Calculations on the (100) surface of NbMo5 (P2/m) (11.0 Å film) with PBE yield a work function Φ of 3.90 eV.

Calculations on the (10-10) surface plane of trigonal NbMoAs2 (#164) (14.4 Å film) with r2SCAN+SOC yield a work function Φ of 4.65 eV.

Calculations on the (101) surface plane of tetragonal NiCoSi4 (#123) (9.3 Å film) with PW91 yield a work function Φ of 4.96 eV.

Calculations on the (11-20) surface of PtNiCuAl2 (P3m1) (8.1 Å film) with PBE yield a work function Φ of 4.47 eV.